First-principles data

LDA run on antipolar Pbca HfO2 co-doped with 6.25% Y on the cation sublattice and 3.12% F on the anion sublattice, zero pressure, one Hf30Y2O62F2 SQS (remark: not checked against measurements) finished: shortest pseudocubic lattice parameter = 4.967 Å, intermediate pseudocubic lattice parameter = 5.026 Å, long-axis lattice parameter of the pseudocubic cell = 5.192 Å
ωB97M-V//r2SCAN+rVV10 run on SiO2(0001) (α-quartz) with a surface hydroxyl density of 9.7 nm⁻² in the form of geminal silanols, etch step (*O)2SiF2 + HF(g) → (*O)SiF3 + *OH (HF breaking the Si-O back bond), cell area 1.44 nm² (remark: r2SCAN+rVV10 missed its lab check on barriers; a higher saddle may lie on the way) finished: activation barrier relative to the adsorbed state = 1.58 eV, relative energy of the transition state, with the separated reactants as zero = 0.94 eV, energy barrier for the back reaction = 1.04 eV
ωB97M-V without VV10//ωB97X-D3(BJ) run on gaseous ReO3(OMe), name: methoxotrioxorhenium finished: molecular dipole moment = 3.96 D
scalar-relativistic r2SCAN run on neutral Xe atom interacting with a neutral Pt atom in vacuum, lowest-energy state found, zero impact parameter, as a function of c.m. collision energy (remark: not checked against measurements) finished: turning-point distance for a collision energy of 300 eV = 1.030 Å, turning-point distance for a collision energy of 1000 eV = 0.772 Å, turning-point distance for a collision energy of 3000 eV = 0.569 Å
HSE06 run on SiO2 on Si(001), model 3, Si dangling bond (backed by three Si, a centre of the Pb family) with B in place of the Si near the interface, 0.9 angstroms inside the silicon from interface 1 (remark: one site in one model; this method missed its lab check) finished: defect level (0/-1) above EV of silicon = 1.11 eV
r2SCAN run on In-Ga-Zn oxide (amorphous, 3:1:2 metal atomic ratio), H atom (neighbours Ga at 1.59 Å (which has 3 O), In at 2.29 Å (4 O); nearest O at 2.61 and 2.75 Å) at an O vacancy holding two H (charge 0; as two H on metals; the missing O was bonded to 2 In and 1 Ga; nearest metals Ga at 1.8 Å, In at 2.1 Å, In at 2.4 Å, Ga at 3.4 Å and Zn at 3.5 Å) (remark: such values missed their lab check, which had only other elements; a learned potential made the glass) finished: C_Q (e²qQ/h) of ²H = 0.072 MHz, quadrupole asymmetry parameter η = 0.18
r2SCAN+rVV10 run on a-Si3N4 slab terminated by NH2 (4.3 nm⁻²) and NH (4.3 nm⁻²), reaction N-H* + HfCp2Me2 → N-Hf(C5H5)Me2* + CpH (HfCp2Me2 = bis(cyclopentadienyl)dimethylhafnium), supercell area of 1.16 nm² (remark: not checked against measurements; its edge-sharing tetrahedra may be unusually reactive; one patch of a glass that a learned potential made; the slab has a lower form) finished: energy change of reaction from isolated reactants to adsorbed products = 0.17 eV, E(separated products) − E(separated reactants) = 0.52 eV, ΔE_des (gaseous product) = 0.35 eV
r2SCAN run on Mn at the Σ19 (116)[1-10] symmetric tilt grain boundary in bcc Mo, one solute atom per 0.61 nm² (remark: not checked against measurements) finished: surface segregation energy from a substitutional site in bulk Mo, solute at its most stable site on either fracture surface (negative if bound) = -1.36 eV
rev-vdW-DF2 run on Al(CH3)Cl2* on Cu(111) finished: ΔE_ZPE,ads = 0.01 eV, net atoms-in-molecules (AIM) charge of the adsorbate = 0.02 e, ΔΦ upon adsorption (1 adsorbate per 0.9 nm²) = 0.09 eV, maximum harmonic vibrational wavenumber of the adsorbate = 3022 1/cm
transition-state theory on r2SCAN+rVV10 run on amorphous In2O3 network, reaction In-O + H2O → In-OH + H-O of one molecule with one In-O bond, at one 2.07 Å bond selected for low transition-state and product energies, attacked In coordinated by 5 O, leaving O by 3 In, In–O–In angles of 90° and 143° to the breaking bond (remark: not checked against measurements; a learned potential made the glass; other bonds change too; the search is unsure in glasses with a metal; rough, as the saddle's unstable mode wasn't resolved; the attacked bond doesn't fully break; a higher saddle may lie on the way; no tunnelling or back reaction) finished: lg r at 400 °C (reaction frequency r per bond in s⁻¹, gas uptake equilibrated at 1 bar) = 1.9, lg r at 900 °C (reaction frequency r per bond in s⁻¹, gas uptake equilibrated at 1 bar) = 2.8
r2SCAN run on amorphous form of InGaZnO4, O atom (bonded to 4 In; 3.51 Å from the defect) at interstitial H (charge -1; as a hydroxyl; nearest metals Ga at 2.2 Å, Zn at 2.4 Å, Ga at 2.4 Å, In at 2.9 Å and Ga at 3.0 Å) (remark: such values missed their lab check; a learned potential made the glass; metals trap two of the electrons, and in HSE06 such forms are almost never as stable as charge +1; includes a lasting rearrangement of the glass) finished: nuclear quadrupole coupling constant C_Q of ¹⁷O = -1.87 MHz, quadrupole asymmetry parameter η = 0.60
ωB97M-V//ωB97X-D3(BJ) run on the gas-phase protolysis NbCl5 + HI → NbCl4I + HCl (remark: this method missed its lab check on transition metals' reaction enthalpies) finished: ΔH_rxn at 298 K = 10.4 kJ/mol, ΔG of reaction at 100 °C and 1 bar = 7.9 kJ/mol, ΔG of reaction at 200 °C and 1 bar = 7.4 kJ/mol, ΔG of reaction at 300 °C and 1 bar = 6.9 kJ/mol, ΔG of reaction at 400 °C and 1 bar = 6.4 kJ/mol
optB88-vdW//rev-vdW-DF2 run on elementary step BNB* + * → BN* + B* on Ir(111) (remark: the same calculation in rev-vdW-DF2 missed its lab check) finished: activation energy from the adsorbed reactant = 1.62 eV
PBE0-D3(BJ)/SMD//B3LYP-D4 run on the aqueous cleavage of the Si-N bond of Si(NH2)2-NH in the ring Si(NH2)2NH(SiH2NH)2 (a cluster model of silicon nitride) by H3PO4, 3 further explicit waters, etchant at 1 mol/L, associative path (remark: this method missed its lab check; the change with temperature is unreliable; ωB97M-V's Si-N barriers are far below those from measured etch rates) finished: common logarithm of the transition-state theory (TST) rate per bond per second in 1 molar etchant at 80 °C = 9.3, common logarithm of the transition-state theory (TST) rate per bond per second in 1 molar etchant at 160 °C = 9.1
r2SCAN+rVV10//PBE0-D3(BJ) run on gas-phase reaction CH3CCC(CH3)O → CH3CCCO + CH3 finished: enthalpy of reaction at 298 K = 305.5 kJ/mol
HISS run on near-interface Si vacancy in Si4O5N2/Si(001), Si side of interface 2, 1.8 Å in, site bound to 4 Si (remark: one site in one model; shallow levels aren't counted; includes a wider rearrangement of the stack) finished: stable defect charge at EF − EV = 0, with EV that of Si = 2 e, charge state of lowest formation energy at the Si conduction band minimum = -1 e
ωB97M-V//ωB97X-D3(BJ) run on gas-phase dissociation AlCl3(NMe3)⁺ (in loosely held pieces) → AlCl2(NMe3)⁺ + Cl (remark: not checked against measurements) finished: dissociation energy D_0 = 1.87 eV
r2SCAN run on Ga-Zn-O in the amorphous phase (Ga:Zn at. ratio 5:1), Ga atom (neighbours O at 1.84, 1.88 and 1.89 Å; nearest metal Ga at 3.17 Å; 1.64 Å from the defect) with the most spin in its sphere at an O vacancy (charge +1; the missing O was bonded to 3 Ga; nearest metals Ga at 1.6 Å, Ga at 2.3 Å, Ga at 2.5 Å, Ga at 2.9 Å and Ga at 3.3 Å) (remark: a learned potential made the glass; it may ionize in a larger cell; this form is never the stable one in HSE06) finished: l = 0 component of the spin population in the atom's PAW augmentation sphere = 0.148 electrons, spin-up minus spin-down p occupancy of the atom's PAW sphere = 0.118 electrons, on-site d spin population (PAW sphere) = 0.002 electrons
harmonic transition-state theory on rev-vdW-DF2 run on SiI3CH3(ads) → SiI2CH3(ads) + I(ads) on Si-terminated TaSi2(10-12) (remark: this method missed its lab check on barriers) finished: log10(k1/s⁻¹), forward step, T = 200 °C = 9.5, log10(k1/s⁻¹), forward step, T = 300 °C = 10.1, log10(k1/s⁻¹), forward step, T = 400 °C = 10.4, log10 of the reaction probability per incident gas molecule at 300 °C = -1.9
harmonic transition-state theory on rev-vdW-DF2 run on conversion of adsorbed AlH(CH3)2Cl and adsorbed NiCl into adsorbed Al(CH3)2Cl and adsorbed NiHCl on Al/Ni-terminated NiAl(110) (remark: this method missed its lab check on barriers; only an estimate, as no saddle converged) finished: log10 k_fwd (s⁻¹ per site, unit coverages) at 200 °C = 11.9, log10 k_fwd (s⁻¹ per site, unit coverages) at 300 °C = 12.0, log10 k_fwd (s⁻¹ per site, unit coverages) at 400 °C = 12.0, log10 of the reverse rate coefficient in s⁻¹ per surface site at 300 °C, for unit coverages of the reacting species = 5.5
r2SCAN+rVV10 run on wurtzite GaN co-doped with Ca (16.7% of cation sites) and Ge (16.7% of cation sites), σ = 0, monodomain, single SQS configuration, Ga32Ca8Ge8N48 (remark: not checked against measurements) finished: e33 = 0.86 C m⁻², e31 = -0.46 C m⁻², e15 = -0.32 C m⁻², e31,eff of a substrate-clamped thin film = -0.76 C m⁻²
rev-vdW-DF2//r2SCAN+rVV10 run on bare TiN(100), reaction [C4H7O]* + MoF6 → F* + [C4H7O]MoF5* at a full inhibitor layer of butanal (bound by butanal → C4H7O* + ½ H2; 5.6 per nm²), less one molecule per cell,, 1.78 nm² cell (remark: not checked against measurements; a lower path may exist; from a constrained structure, not a true saddle; the top may be a constrained point on the way into the layer) finished: transition-state level, with the zero of energy at the separated reactants = -1.07 eV
PBEsol run on rock salt GaN with Y on 33.3% of the cation sites, stress-free, one quasi-random Ga32Y16N48 cell (remark: the same calculation in r2SCAN+rVV10 missed its lab check) finished: energy relative to the wurtzite phase = 373.4 meV per formula unit
ωB97M-V//ωB97X-D3(BJ) run on gas-phase dissociation ZnCl(dmp)⁻ → ZnCl⁻ + dmp, dmp: 3-dimethylaminopropyl (remark: not checked against measurements; the ion is at best metastable; a dipole-bound anion wouldn't show in this basis) finished: dissociation energy D_0 = 1.20 eV
B2GP-PLYP-D3(BJ)//ωB97X-D3(BJ) run on ion-pair production in the gas phase (e + TeCl(NCO) → Te(NCO)⁺ + Cl⁻ + e) (remark: not checked against measurements) finished: Eth (thermochemical, 0 K) = 7.64 eV
r2SCAN ΔSCF run on In-Zn-O in the amorphous phase (In:Zn at. ratio 1:3), O atom (neighbours Zn at 1.89 Å (which has 3 O), In at 2.09 Å (4 O), In at 2.13 Å (6 O); 3.0 Å from the defect) at an O vacancy holding one H (charge -1; as H on metal; the missing O was bonded to 1 In and 3 Zn; nearest metals Zn at 2.0 Å, Zn at 2.1 Å, Zn at 2.4 Å, In at 2.5 Å and Zn at 3.1 Å) (remark: not checked against measurements; a learned potential made the glass; it may ionize in a larger cell; metals trap two of the electrons, and in HSE06 such forms are almost never as stable as charge +1; includes a lasting rearrangement of the glass; without the cell's charged background, about 0.2 eV higher per unit of positive charge) finished: O 1s chemical shift in binding energy, referenced to the average of all O sites in the defect-free film = -0.66 eV
ωB97M-V/SMD//B3LYP-D4 with 12 explicit outer waters run on complexation reaction [VO(O2)(OH)(H2O)2] + H2O2 ⇌ [VO(HO2)(O2)(H2O)2] + H2O in aqueous medium, ligand, in any protonation state: peroxide (remark: not checked against measurements, and ωB97M-V/SMD's mean absolute error on binding constants is 1.8 log units; a species may have a lower form) finished: log Keq at 25 °C = 4.9, standard Gibbs free energy of reaction at 25 °C = -28.1 kJ/mol
r2SCAN+rVV10 run on LaAlO3 in its perovskite form, (001)-oriented film under 0% biaxial strain, space group C2/c, pseudocubic setting with a ≤ b (remark: not checked against measurements; its symmetry isn't settled) finished: unit-cell dimension a = 3.781 Å, b-axis lattice constant = 3.781 Å, unit-cell dimension c = 3.782 Å, V/Z = 54.06 Å³, mean interoctahedral B–X–B bond angle = 171.0 deg, largest deviation of α, β or γ from 90° = 0.1 deg
r2SCAN-D4//ωB97X-D3(BJ) run on electron-impact ion-pair formation from gas-phase Pd(O2CH) giving Pd⁺ + O2CH⁻ (remark: not checked against measurements) finished: Eth (thermochemical, 0 K) = 8.25 eV
harmonic transition-state theory on optB88-vdW//rev-vdW-DF2 run on CH3C(C)(CH3)NH2* dissociation into CH3C(C)CH3* and NH2* on Ni(111) (remark: the same calculation in rev-vdW-DF2 missed its lab check on barriers) finished: log10(k1/s⁻¹), forward step, T = 200 °C = 2.9, log10(k1/s⁻¹), forward step, T = 300 °C = 4.8, log10(k1/s⁻¹), forward step, T = 400 °C = 6.1, log10 of the reverse rate coefficient in s⁻¹ per surface site at 300 °C, for unit coverages of the reacting species = 1.4
a collision-limit estimate on PBE0-D3(BJ) with Lindemann falloff run on the gas-phase reaction Al(CH3CH(CH2)CH3)F2 → Al(CH3CH(CH2)CH3)F + F (remark: not checked against measurements) finished: log₁₀ kub (s⁻¹), upper bound at T = 300 °C and p(N2) = 100 Pa = -40.2
r2SCAN with HSE06 band edges run on zinc-blende AlP (F-43m), interstitial Si, in the growth that favours it most, with chemical potentials relative to the elements of 0 eV for Si (remark: a lower state may be missing; not checked against measurements) finished: formation energy (charge +2, Fermi level at VBM) = 1.63 eV, formation energy (charge +1, Fermi level at VBM) = 3.04 eV, formation energy (charge 0, Fermi level at VBM) = 4.64 eV, formation energy (charge -1, Fermi level at VBM) = 7.35 eV, formation energy (charge -2, Fermi level at VBM) = 9.87 eV